Computed values

## Au3PdY2 (Pmm2, No. 25)
r²SCAN results
Re ε_r at 633 nm wavelength: -3.4
absorptive part ε_2 of the complex permittivity for 633 nm light: 12

## C8H8CdN6S2 (P21/c, No. 14)
r2SCAN+rVV10 shifted to the HSE06 gap results
threshold energy for direct absorption of 1 per micrometer: 5.59 eV
computed excess of the optical onset over the energy gap: 0.19 eV
threshold energy for direct absorption of 10 per micrometer: 5.70 eV
α_dir(589 nm): 0.00 per μm
maximum theoretical PV efficiency for a 0.5-micrometer-thick absorber (direct absorption only): 0.0 %